At the r2SCAN meta-GGA level, rhombohedral HfNi₃Cu₂ intermetallic (R3m, no. 160) shows a D_calc of 10.76 g/cc, an E_hull (compound itself excluded from the hull) of 42 meV/atom, a cohesive energy of 4.98 eV atom⁻¹ and a N(E_F) of 0.43 per eV per atom.
At the HSE06 hybrid DFT level, monoclinic Zn₃Na₂O₂Se₂ (C2/c, no. 15) shows a calculated direct band gap of 2.60 eV and a calculated band gap in the presence of spin-orbit coupling of 2.50 eV.
At the r2SCAN meta-GGA level, Sc2ZrN2 (Immm) shows a ΔE_f of -1.68 eV atom⁻¹.
According to r2SCAN meta-GGA, cubic Ca₂As₇I (P2₁3, no. 198) has an atomic volume of 26.1 A^3/atom.
According to r2SCAN meta-GGA, monoclinic CoNi₃Pt₂ intermetallic (C2/m, no. 12) has a ΔE_f of -0.08 eV atom⁻¹.
According to r2SCAN meta-GGA, orthorhombic tantalum iridium boride TaIrB₃ (Cmcm, no. 63) has a ΔE_f of -0.48 eV atom⁻¹.
According to r2SCAN meta-GGA, monoclinic TaLaOF₆ (P2₁, no. 4) has an incompressibility of 42 GPa.
At the HSE06 hybrid DFT level, tetragonal GaZn₂PN₄ (I-4, no. 82) shows an atomic volume of 10.6 A^3/atom.
At the revTPSS level, monoclinic Pd₅Pb₃ intermetallic (C2/c, no. 15) shows a total magnetic moment per atom of 0.00 Bohr magnetons per atom.
According to r2SCAN meta-GGA, Y4O4TeF2 (R-3m) has a calculated direct band gap of 1.40 eV.
At the a learned potential, on a structure that the potential relaxed and DFT didn't level, tetragonal Nb₆Ba₄O₁₁F₂ (I4/mmm, no. 139) shows a mean atomic volume of the structure optimised with a machine-learned potential and not with DFT of 14.34 A^3/atom, an E_f (MLIP energy and geometry, not DFT-relaxed) of -2.862 eV atom⁻¹ and a MLIP energy above competing phases (MLIP-relaxed structure, no DFT relaxation) of 149 meV/atom.
At the HSE06 hybrid DFT level, monoclinic BaBiO3 (C2/m) shows a total magnetic moment per atom of 0.00 Bohr magnetons per atom.
At the r2SCAN meta-GGA level, hexagonal ThPt₃Be₂ intermetallic (P6/mmm, no. 191) shows a total magnetic moment per atom of 0.04 Bohr magnetons per atom.
According to r2SCAN meta-GGA, interstitial He in orthorhombic calcium lanthanum nitride CaLaN₃ (Cmcm, no. 63) has a He binding energy (one added atom) of -1.42 eV, an excess volume of the cell with one added He atom over the pristine cell of 8.4 Å3 and a change in total cell magnetisation on addition of one helium atom of 0.00 μB.
At the r2SCAN meta-GGA level, orthorhombic titanium rhenium silicide TiRe₄Si (Cmmm, no. 65) shows a shear modulus of 166 GPa and a Young's modulus of elasticity of 423 GPa.
According to r2SCAN meta-GGA, rutile-type FeO₂ has a ΔE_f of -1.42 eV atom⁻¹.
At the the study of a defect (r2SCAN, against HSE06's band edges) level, interstitial F in Be3Si3B2N8 (Pc) shows a ΔE_f of the defect at midgap under optimal growth conditions for its formation of 5.87 eV and a F_i formation energy (E_F at midgap, elemental F reference) of 1.57 eV.
According to r2SCAN meta-GGA, a (11-20) slab of rhombohedral Co₅Fe₃V₃Ta₅Li₃Si₈ (R3m, no. 160) (nonmagnetic calculation) has a work function of 3.99 eV.
According to RPBE, a (010) slab of orthorhombic ErPdGa₂ intermetallic (Cmcm, no. 63) has an energy of carbon adsorption with the revised Perdew–Burke–Ernzerhof (RPBE) functional of 2.30 eV.
At the r2SCAN+U+rVV10 level, rhombohedral CsNi₂SiO₇As (R-3, no. 148) shows an incompressibility of 83 GPa.
According to r2SCAN meta-GGA, a neutral O vacancy in triclinic AlAsO₄ (P-1, no. 2) has a change in net spin moment caused by a single vacancy of 0.00 μB.
At the HSE06+D3 level, YIn3N4 (I-42m) shows a calculated direct band gap of 2.02 eV, a calculated band gap in the presence of spin-orbit coupling of 1.88 eV, a D_calc of 6.47 g/cc and an E_hull (compound itself excluded from the hull) of 127 meV/atom.
According to r2SCAN+U, rhombohedral manganese titanium vanadium oxide MnTiV₄O₁₄ (R-3, no. 148) has a shear modulus of 38 GPa and a Young's modulus of elasticity of 80 GPa.
At the r2SCAN meta-GGA level, Fe8Co11Ge4 (P-42m) shows a largest atom-resolved magnetic moment of 3.10 μB, a saturation magnetic polarisation J_s of 1.76 T, an abs((N_↑ − N_↓)/(N_↑ + N_↓)) at E_F of 94 % and an energy of the lowest non-ferromagnetic order relative to the ferromagnetic state of 154 meV per magnetic atom.
At the r2SCAN meta-GGA level, tetragonal calcium lanthanum iron arsenide Ca₃LaFe₈As₈ (P4/mmm, no. 123) shows a total magnetic moment per atom of 0.00 Bohr magnetons per atom.
At the HSE06 hybrid DFT level, InRe3N6 (P31) shows a calculated band-gap energy of 1.03 eV.
At the r2SCAN meta-GGA level, rhombohedral scandium hafnium gallium carbide Sc₂Hf₂GaC₃ (R-3m, no. 166) shows an incompressibility of 134 GPa.
At the the study of adsorption in HSE06 (starting from r2SCAN+rVV10's structures) level, a (110) slab of cubic Sn₄Cd₄AgRh₄Li₃ (P-43m, no. 215) (remark: on one of two sides that nearly tie) shows a hydrogen adsorption energy calculated with the HSE06 hybrid functional of -0.40 eV.
According to r2SCAN+rVV10, a (221) slab of cubic perovskite BaGeO₃ (Pm-3m, no. 221) has a surface energy σ of 1.26 J/m^2.
According to r2SCAN meta-GGA, CaCu2O2 (I41/amd) has a shear modulus of 31 GPa and a Young's modulus of elasticity of 83 GPa.
According to HSE06 hybrid DFT, orthorhombic LiSi₃CN₃ (Cmc2₁, no. 36) has an atomic volume of 9.6 A^3/atom.
At the r2SCAN meta-GGA level, orthorhombic MgYPO₂N₂ (Pnma, no. 62) shows a ΔE_f of -2.19 eV atom⁻¹.